compound; case; functional; remark; isotropic ²⁵Mg hyperfine coupling a [MHz]; axial ²⁵Mg hyperfine coupling b (A∥ = a + 2b) [MHz]
periclase (magnesium oxide); pair made of Na incorporated on the Mg sublattice and Ga incorporated on the Mg sublattice, charge -1, spin 1/2, about C2v symmetry, nucleus: Mg with 6 O at 2.03 to 2.12 Å, 4.31 Å from the atom with the most spin, mean of 2 alike; DD-PBE0 on HSE06 geometries; "this charge is never the stable one; the isotropic part lacks core polarization"; -6.74; -0.34